DFT-PBEsol gives Mn3FeNi2Al6 (Cmmm) a ΔE_mix vs. P4/mmm MnFeAl2 and P4/mmm MnNiAl2 of -3.832 meV atom⁻¹, an isotropic Poisson ratio (VRH) of 0.253, an aggregate compressional wave velocity VP of 7.040 km/s, a polycrystalline shear wave velocity of 4.048 km/s and an elastic Debye temperature θD of 583.3 K.